Calculated properties

V<sub>2</sub>MgO<sub>6</sub>(010) in C2/m, 3.5 Å slab by PBE+U (remark: doubtful: it includes the strain energy of another functional's geometry) -> surface energy 0.4 J/m2
cubic BAs(110) in F-43m, 5.1 Å slab by PBE -> mean distance to the nearest neighbour 2.049 Å, distance between the film's outermost nuclei 3.780 Å, shortest distance between two atoms 2.037 Å
AlAuS<sub>2</sub> in P6<sub>3</sub>/mmc, substitutional Cd on the Au site, 25% Cd doping by LDA -> theoretical gap between filled and empty levels 0.000 eV
GeSiN<sub>2</sub>O in P2<sub>1</sub>, neutral missing Si atom, 30-site supercell, all Δμ = 0 relative to the elemental phases by PBEsol -> defect formation energy 13.1 eV
AgAu<sub>4</sub>(001) in C2/m, 6.1 Å slab by PBEsol -> surface energy 1.2 J/m2
VNb<sub>3</sub>C<sub>2</sub>N<sub>2</sub>(11-20) in P-6m2, 3.6 Å slab by PET-MAD-S 1.6 (machine-learned potential) -> surface energy 1.9 J/m2
AlCoRuTa in P4mm by PBEsol -> lattice constant a 3.069 Å, lattice constant c 5.791 Å
NiPS<sub>3</sub>, ultrathin sheet by LDA (remark: doubtful) -> lattice constant a 5.666 Å, height between the outermost atoms 2.867 Å